DFT results

| compound | system | functional | remark | E_TS relative to the gas-phase reactant [eV] |
|---|---|---|---|---|
| the reaction Rh(hfac)(CO)2* → Rh(CO)2* + hfac* on Rh(211) precovered with 1.1 hfac per nm² | 1.78 nm² cell, hfac: hexafluoroacetylacetonate | RPBE//rev-vdW-DF2 | DFT didn't follow the whole path | 1.08 |
| (CH₃)₂NNH₂(a) → N(CH₃)₂(a) + NH₂(a) on fluorine-precovered molybdenum (110) at 10.7 F nm⁻² | 1.12 nm² cell | r2SCAN+rVV10//rev-vdW-DF2 | the same calculation in rev-vdW-DF2 missed its lab check on clean surfaces' barriers; the layer has a lower arrangement that the search missed; the layer rearranges into a higher form than its reference, and a lower one may exist; any barrier to entering the layer is left out | -1.48 |
| (CH₃)₂NNH₂(ads) → CH₃N(CH₂)NH₂(ads) + H(ads) on Ru(0001) at a Cl precoverage of 5.9 nm⁻² | 1.02 nm² cell | rev-vdW-DF2 | this method missed its lab check on clean surfaces' barriers; any barrier to entering the layer is left out | -0.95 |
| reaction Ir(EtCp)(CO)2* → Ir(EtCp)(CO)* + CO* on Ir(111) precovered with 1.9 (EtCp) per nm² | 1.61 nm² cell | rev-vdW-DF2 | this method missed its lab check on clean surfaces' barriers | -2.65 |